At the optB86b-vdW level, a bilayer of MoSSe (S-Mo-Se from the bottom) on WSe2 midway between AbA BaB and AbA CbC stacking (sites lettered from the bottom, anions in capitals, strained to a common lattice) (remark: not checked against measurements; sensitive to the choice of valence shells) shows an energy relative to AbA BaB stacking of 22.06 meV per unit cell and a vdW gap d_vdW (atomic plane to atomic plane) of 3.228 Å.

According to PBE0-D3(BJ)//ωB97X-D3(BJ), gaseous SnMe3(OiPr) (name: isopropoxotrimethyltin) (remark: not checked against measurements; the ion is at best metastable) has an electron affinity E(optimized neutral) − E(optimized anion) of -0.27 eV and an anion vertical detachment energy of 1.35 eV.